First-principles data

| Compound | Space group | Theory | Result |
|---|---|---|---|
| CsZn2TlSb2 | P-3m1 | r2SCAN+rVV10 shifted to the HSE06 gap | refractive index at long wavelengths 3.56; electronic permittivity 12.6; refractive index at 589 nm 5.05; birefringence at long wavelengths 0.763; birefringence at 589 nm 1.681; onset of direct absorption at 1 per μm 1.19 eV |
| La3Pt4Au2 | C2/m | r2SCAN | wavelength (dip in reflectance) 740 nm; reflectance (dip in reflectance) 44 % |
| CsNa2Cl3·2H2O | C2/c | r2SCAN | elastic constant (C44) 10.4 GPa; elastic constant (C55) 13.5 GPa; elastic constant (C66) 12.8 GPa; elastic constant (C15) 6.5 GPa; elastic constant (C25) -0.7 GPa; elastic constant (C35) 4.8 GPa |
| MgH2F6 | C2/c | r2SCAN | electron density of states mass 43 m_e; effective density of conduction states at 300 K 7e+21 per cm³; distance to the next conduction band 0.00 eV; hole mass 35 m_e; hole density of states mass 38 m_e; effective density of valence states at 300 K 5.9e+21 per cm³ |
| Sr4GeAs4 | P42/nmc | r2SCAN+rVV10 | field gradient Vzz (Sr) -2.65 ×10²¹ V/m²; field gradient's asymmetry (Sr) 0.63; quadrupole coupling size (Sr) 19.5 MHz; highest NQR line (Sr) 3.15 MHz; field gradient Vzz (Ge) 0.178 ×10²¹ V/m²; field gradient's asymmetry (Ge) 0.00 |
| rocksalt dysprosium monoantimonide | - | r2SCAN+rVV10 | shear modulus 42.7 GPa; Young's modulus 106 GPa; Poisson ratio 0.24; density 8.09 g/cm³; hydrostatic bulk modulus 67.7 GPa; universal anisotropy index 1.2 |
| Sc3Cu2Ga9 | Immm | r2SCAN | nearest neighbours (Ga–Ga) 2.44 Å; nearest neighbours (Cu–Ga) 2.46 Å; nearest neighbours (Sc–Ga) 2.94 Å |
| Zr3RhPt2Zn2Al | Amm2 | r2SCAN | field gradient Vzz (Al) -0.22 ×10²¹ V/m²; field gradient's asymmetry (Al) 0.92; quadrupole coupling size (Al) 0.764 MHz; highest NQR line (Al) 0.205 MHz |